formula	case	theory	remark	result
the reaction MoCp(CO)2(NO)* → MoCp(CO)(NO)* + CO* on Mo(321) precovered with 10.8 H per nm²	1.67 nm² cell	RPBE//rev-vdW-DF2	-	transition-state energy relative to the gas-phase reactant -0.98 eV; transition-state destabilisation relative to the clean surface, both energies referenced to the gas (positive = less stable) 1.82 eV
formation of CH2OH* and H* from CH3OH* on the Ru(10-15) slab with Cp preadsorbed at a surface density of 1.8 nm⁻²	slab cell with a surface area of 1.69 nm²	r2SCAN+rVV10//rev-vdW-DF2	the same calculation in rev-vdW-DF2 missed its lab check on clean surfaces' barriers; the barrier may be too high, as the path starts above the reactants' lowest state; any barrier to entering the layer is left out	transition-state energy relative to the gas-phase reactant -0.33 eV